Calculated properties

When the reaction Si-O + HBr → Si-Br + H-O of one molecule with one Si-O bond in organosilica glass (SiCOH) with Si:CH3 = 3:1 (model composition Si₃₀C₁₀O₅₅H₃₀) (attack at the Si of one SiO4 unit, 1.61 Å bond taken as typical, leaving O shared by 2 Si with a bridging angle of 138°) is calculated with rev-vdW-DF2 on r2SCAN+rVV10 geometries (remark: barely checked against measurements; the glass is a bond-switching model; probably about 0.2 eV too low, to judge by coupled cluster on molecules), the transition-state energy relative to the gas-phase molecule and pristine glass is 1.54 eV and the E_a (from the molecule's lowest state next to the bond) is 2.01 eV.

When the reaction Si-O + H2S → Si-SH + H-O of one molecule with one Si-O bond in phosphorus-doped oxide (PSG) with 1 P per 8 Si (Si₃₂P₄O₇₄ cell) (lowest identified by screening such bonds) is calculated with PBE0-D3(BJ) on r2SCAN+rVV10 geometries (remark: barely checked against measurements; the glass is a bond-switching model; probably about 0.2 eV too low, to judge by coupled cluster on molecules), the transition-state energy relative to the gas-phase molecule and pristine glass is 1.03 eV.

When the reaction W-O + NH3 → W-NH2 + H-O of one molecule with one W-O bond in amorphous WO3 (at one 1.7 Å bond picked as typical, with the attacked W bonded to 5 O, and the leaving O to 1 W) is calculated with PBE0-D3(BJ) on r2SCAN+rVV10 geometries (remark: barely checked against measurements; a learned potential made the glass; its cells are open ones, with large voids; probably about 0.2 eV too low, to judge by coupled cluster on molecules; the search is unsure in glasses with a metal; the attacked bond doesn't fully break), the transition-state energy relative to the gas-phase molecule and pristine glass is 0.83 eV and the E_a (from the molecule's lowest state next to the bond) is 2.08 eV.

We ran r2SCAN on r2SCAN+rVV10 geometries on the reaction Si-Si + NH3 → Si-NH2 + H-Si of one molecule with one Si-Si bond in amorphous Si₅₂N₅₆H₁₆ (a model of Si-rich SiN:H at 13 at.% H concentration) (one 2.37 Å bond taken for a low-energy product, attacked Si (3 N and 1 Si neighbours) and leaving Si (3 N and 1 Si neighbours at 98°, 98° and 117° to the bond)) (remark: barely checked against measurements; the glass is a bond-switching model; other bonds change too; probably about 0.2 eV too low, to judge by coupled cluster on molecules) and found that its transition-state energy relative to the gas-phase molecule and pristine glass is 3.34 eV.

When the reaction Si-Si + H2 → Si-H + H-Si of one molecule with one Si-Si bond in amorphous Si₄₀O₇₀ (SiOₓ, x = 1.75) (one typical site, d(Si–Si) = 2.35 Å, attacked Si bound to 3 O + 1 Si, leaving Si to 3 O + 1 Si, ∠(attacked–leaving–neighbor) = 105°, 112°, 116°) is calculated with rev-vdW-DF2 on r2SCAN+rVV10 geometries (remark: barely checked against measurements; the glass is a bond-switching model; other bonds change too; probably about 0.2 eV too low, to judge by coupled cluster on molecules), the transition-state energy relative to the gas-phase molecule and pristine glass is 2.80 eV and the E_a (from the molecule's lowest state next to the bond) is 2.89 eV.

When the reaction C-C + HBr → C-Br + H-C of one molecule with one C-C bond in a-C:H with 36 at.% H (modeled as C₉₆H₅₄) (at one 1.58 Å bond picked for a low transition state, with the attacked C bonded to 4 C, and the leaving C to 1 H and 2 C at angles of 110° and 125° to the bond) is calculated with PBE0-D3(BJ) on r2SCAN+rVV10 geometries (remark: barely checked against measurements; the glass is a bond-switching model; probably about 0.2 eV too low, to judge by coupled cluster on molecules; a higher saddle may lie on the way), the transition-state energy relative to the gas-phase molecule and pristine glass is 0.44 eV.

When the reaction Si-N + HBr → Si-Br + H-N of one molecule with one Si-N bond in Si₄O₅N₂ glass (one representative 1.73 Å bond, attacked Si coordinated by 2 O and 2 N, leaving N by 3 Si at 123° and 125° to that bond) is calculated with r2SCAN+rVV10 (remark: barely checked against measurements; a learned potential made the glass; probably about 0.2 eV too low, to judge by coupled cluster on molecules; the attacked bond doesn't fully break), the transition-state energy relative to the gas-phase molecule and pristine glass is 1.44 eV and the E_a (from the molecule's lowest state next to the bond) is 0.58 eV.

When the reaction Si-Si + HCl → Si-Cl + H-Si of one molecule with one Si-Si bond in amorphous Si₄₄O₆₆ (SiOₓ, x = 1.5) (typical-bond average, N = 3) is calculated with r2SCAN+rVV10 (remark: barely checked against measurements; the glass is a bond-switching model; probably about 0.2 eV too low, to judge by coupled cluster on molecules; many such bonds gave no path), the transition-state energy relative to the gas-phase molecule and pristine glass is 1.62 eV and the E_a (from the molecule's lowest state next to the bond) is 1.55 eV.

We ran RPBE//r2SCAN+rVV10 on the etch step (*O)2SiF2 + HCl(g) + NH3(g) → (*O)SiClF2 + *OH + NH3(g) (HCl breaking the Si-O back bond, with NH3 as the proton's relay; once the site has reacted with 1 HF) on (101) surface of α-cristobalite SiO₂ with a single-silanol density of 4.9 nm⁻² (1.63 nm² surface cell) (remark: r2SCAN+rVV10 missed its lab check on barriers; a higher saddle may lie on the way; the saddle covers only a later part of the step) and found that its TS energy relative to isolated reactants is 0.42 eV.

We ran rev-vdW-DF2 on r2SCAN+rVV10 geometries on the reaction Na-O + H2 → Na-H + H-O of one molecule with one Na-O bond in amorphous Na2Si2O5 (lowest found in a search over such bonds) (remark: barely checked against measurements; a learned potential made the glass; probably about 0.2 eV too low, to judge by coupled cluster on molecules; the search is unsure in glasses with a metal; the attacked bond doesn't fully break) and found that its transition-state energy relative to the gas-phase molecule and pristine glass is 1.04 eV.

When the reaction Si-N + H2 → Si-H + H-N of one molecule with one Si-N bond in a-SiCN:H with 21 at.% H (modeled as Si₄₆N₃₂C₂₆H₂₈) (one representative 1.74 Å bond, attacked Si coordinated by 2 N and 2 C, leaving N by 3 Si at 90° and 129° to that bond) is calculated with r2SCAN+rVV10 (remark: barely checked against measurements; the glass is a bond-switching model; other bonds change too; this glass's gap and easiest reactions may be those of defects; probably about 0.2 eV too low, to judge by coupled cluster on molecules; the highest of 2 saddles; the attacked bond doesn't fully break), the transition-state energy relative to the gas-phase molecule and pristine glass is 2.42 eV and the E_a (from the molecule's lowest state next to the bond) is 0.87 eV.

When the ligand transfer F* + SiCl3(CH3) → Cl* + SiFCl2(CH3), which hands Cl to a top In atom (originally bonded to 3 O and 3 F) on fluorinated (111) surface of cubic bixbyite In₂O₃, 3.4 F atoms/nm² (1.78 nm² surface cell) is calculated with HSE06-D3(BJ)//r2SCAN+rVV10 (remark: r2SCAN+rVV10 missed its lab check on barriers), the transition state energy with respect to the separated reactants is 0.19 eV and the reverse activation energy from the adsorbed products is 1.84 eV.

When the etch step (*N)2SiF2 + HCl(g) → (*N)SiClF2 + *NH (HCl breaking the Si-N back bond; once the site has reacted with 1 HF) on β-Si₃N₄(101̄0) with surface group densities of 4.5 nm⁻² for NH₂ and 4.5 nm⁻² for NH (1.32 nm² surface cell) is calculated with rev-vdW-DF2//r2SCAN+rVV10 (remark: r2SCAN+rVV10 missed its lab check on barriers; a higher saddle may lie on the way; the saddle covers only a later part of the step), the TS energy relative to isolated reactants is 1.00 eV.

We ran r2SCAN on r2SCAN+rVV10 geometries on the reaction Si-Si + CH3OH → Si-OCH3 + H-Si of one molecule with one Si-Si bond in a-Si:H with 10 at.% H (H₁₂Si₁₀₈ model) (for one 2.38 Å bond taken as typical, between an attacked Si with 4 Si nearest neighbours and a leaving Si with 4, at 96°, 110° and 131° to the bond) (remark: barely checked against measurements; a learned potential made the glass; other bonds change too; some cells of the glass have a lower form; probably about 0.2 eV too low, to judge by coupled cluster on molecules; the highest of 2 saddles) and found that its transition-state energy relative to the gas-phase molecule and pristine glass is 3.26 eV.

When the reaction Al-O + NH3 → Al-NH2 + H-O of one molecule with one Al-O bond in Al₂SiO₅ glass (attack on the Al of an AlO4 unit at one 1.7 Å bond chosen for a low saddle point, leaving O shared by 2 Al with a bridging angle of 126°) is calculated with r2SCAN+rVV10 (remark: barely checked against measurements; a learned potential made the glass; other bonds change too; probably about 0.2 eV too low, to judge by coupled cluster on molecules; the search is unsure in glasses with a metal; the attacked bond doesn't fully break), the transition-state energy relative to the gas-phase molecule and pristine glass is -0.17 eV.

We ran rev-vdW-DF2//r2SCAN+rVV10 on the ligand transfer F* + ZrCl4 → Cl* + ZrFCl3, which hands Cl to a top Zn atom (originally bonded to 4 F and 1 O) on F-terminated wurtzite ZnO(101̄0) with 11.9 F/nm² (1.34 nm² surface cell) (remark: r2SCAN+rVV10 missed its lab check on barriers; a higher saddle may lie on the way; the surface is metastable, as it has a lower form) and found that its transition state energy with respect to the separated reactants is -1.39 eV and its reverse activation energy from the adsorbed products is 0.48 eV.

We ran r2SCAN+rVV10 on the reaction P(SiH3)3(g) → P(SiH3)2* + SiH3* (dissociative adsorption; P(SiH3)2 goes to the Si adatom and SiH3 to the Si rest atom) at an adatom and the nearest rest atom (bare Si and bare Si) on clean Si(111)-2×2 adatom surface (1.54 nm² surface cell) (remark: this method missed its lab check on barriers; a spin crossing wasn't calculated) and found that its E_TS relative to separated reactants is -0.89 eV and its backward reaction barrier is 1.54 eV.

We ran r2SCAN+rVV10 on the reaction Zr-O + NH3 → Zr-NH2 + H-O of one molecule with one Zr-O bond in amorphous ZrSiO$_4$ network (representative scissile bond of 1.99 Å, attacked Zr center 6-fold coordinated by O, departing O 3-fold by Zr, angled 107° and 119° from that bond) (remark: barely checked against measurements; a learned potential made the glass; other bonds change too; probably about 0.2 eV too low, to judge by coupled cluster on molecules; the search is unsure in glasses with a metal; the attacked bond doesn't fully break) and found that its transition-state energy relative to the gas-phase molecule and pristine glass is 1.88 eV and its E_a (from the molecule's lowest state next to the bond) is 1.74 eV.

When the reaction Y-O + NH3 → Y-NH2 + H-O of one molecule with one Y-O bond in Y₂O₃ glass (one 2.33 Å Y–O bond selected for low product energy, attacked Y with 7 O neighbours, leaving O with 4 Y neighbours at 103°, 132° and 139° to the bond) is calculated with PBE0-D3(BJ) on r2SCAN+rVV10 geometries (remark: barely checked against measurements; a learned potential made the glass; other bonds change too; probably about 0.2 eV too low, to judge by coupled cluster on molecules; the search is unsure in glasses with a metal; includes a lasting rearrangement of the glass), the transition-state energy relative to the gas-phase molecule and pristine glass is 0.38 eV.

We ran PBE0-D3(BJ) on r2SCAN+rVV10 geometries on the reaction B-O + CH3OH → B-OCH3 + H-O of one molecule with one B-O bond in borophosphosilicate glass (BPSG) with 3 B and 2 P atoms per 14 Si atoms (Si₂₈B₆P₄O₇₅ cell) (for cleavage of one typical 1.35 Å bond between the B under attack (bound to 3 O) and the departing O (bound to 1 B and 1 Si, bond angle 149°)) (remark: barely checked against measurements; the glass is a bond-switching model; probably about 0.2 eV too low, to judge by coupled cluster on molecules; the attacked bond doesn't fully break; the energy may include a settling of the glass) and found that its transition-state energy relative to the gas-phase molecule and pristine glass is 1.28 eV.

We ran r2SCAN+rVV10 on the reaction Al-O + H2 → Al-H + H-O of one molecule with one Al-O bond in Zr₂Al₂O₇ glass (attack at Al 5-fold coordinated by O, leaving O linked to 2 Al and 1 Zr at 104° and 136° to the reacting bond, one 1.81 Å bond chosen for low product energy) (remark: barely checked against measurements; a learned potential made the glass; probably about 0.2 eV too low, to judge by coupled cluster on molecules; the search is unsure in glasses with a metal; the attacked bond doesn't fully break) and found that its transition-state energy relative to the gas-phase molecule and pristine glass is 1.75 eV and its E_a (from the molecule's lowest state next to the bond) is 0.82 eV.

When the reaction O-H* + NbF5 → O-NbF4* + HF (first ligand exchange) on hydroxylated α-Al₂O₃(0001) with 15.3 bridging OH per nm² (1.37 nm² supercell) is calculated with RPBE//r2SCAN+rVV10 (remark: r2SCAN+rVV10 missed its lab check on barriers), the TS energy relative to isolated reactants is 0.63 eV, the reverse activation energy relative to the adsorbed products is 1.19 eV and the overall barrier E_b (biggest climb from any state to a downstream state, up to and including desorption) is 1.06 eV.

We ran rev-vdW-DF2//r2SCAN+rVV10 on the reaction ZrCp(NMe2)3 → Zr(C5H5)(NMe2)2* + NMe2* (dissociative adsorption) on bare HfO₂(1̄11) slab of the monoclinic polymorph (1.31 nm² surface cell) (remark: r2SCAN+rVV10 missed its lab check on barriers) and found that its E_TS relative to separated reactants is -1.50 eV and its backward reaction barrier is 1.28 eV.

When the reaction Zn-O + H2 → Zn-H + H-O of one molecule with one Zn-O bond in InGaZnO₄ glass (local environment of one typical 2.06 Å bond: 5 O around the attacked Zn, 2 Zn and 2 In around the departing O, with angles of 84°, 115° and 138° to the bond at the latter) is calculated with rev-vdW-DF2 on r2SCAN+rVV10 geometries (remark: barely checked against measurements; a learned potential made the glass; probably about 0.2 eV too low, to judge by coupled cluster on molecules; the search is unsure in glasses with a metal; reducing the cations instead may be far more favourable), the transition-state energy relative to the gas-phase molecule and pristine glass is 1.48 eV and the E_a (from the molecule's lowest state next to the bond) is 0.86 eV.